Computed values

rev-vdW-DF2//r2SCAN+rVV10 predicts that the etch step (*Ge)2(*SiF)GeF + F2(g) → (*Ge)(*SiF)GeF2 + *GeF (F2 breaking the Ge-Ge back bond) on Si₀.₅Ge₀.₅(100) (2×1) reconstruction with one F on each atom of the dimers (1.22 nm^2 surface supercell) (remark: not checked against measurements; one random arrangement of the alloy) has an E_ads before reaction (negative = bound) of -0.15 eV and a ΔE from the separated reactants to the product of -5.52 eV.
rev-vdW-DF2//r2SCAN+rVV10 predicts that the etch step (*Si)Si(OH)3 + HF(g) → *SiH + SiF(OH)3(g) (HF breaking the last Si-Si back bond; once the site has reacted with 2 H2O) on mono-H-terminated Si(111), one H per top-layer Si (1.15 nm^2 surface supercell) (remark: not checked against measurements) has an E_ads before reaction (negative = bound) of -0.51 eV, a reaction energy from the separated reactants to the separated products of -1.68 eV, a reaction energy from the separated reactants to the adsorbed products, before desorption of -2.05 eV and a ΔE_des of the gaseous product of 0.37 eV.
ωB97M-V//r2SCAN+rVV10 with a CCSD(T) cluster correction gives the reaction O-AlEt2* + NH3 → O-AlEt(NH2)* + C2H6 (co-reactant's ligand exchange; following O-H* + AlEt3 → O-AlEt2* + C2H6; the grafted Al is bonded to one O and one OH of the surface) on α-cristobalite SiO₂(101) with 4.9 single Si-OH groups per nm² (periodic surface cell, 1.63 nm²) (remark: not checked against measurements) an E_ads before reaction (negative = bound) of -1.02 eV, a reaction energy from separated reactants to separated products of -0.48 eV, a reaction energy from separated reactants to adsorbed products, before desorption of -0.79 eV and an energy of desorption of the gaseous product of 0.31 eV.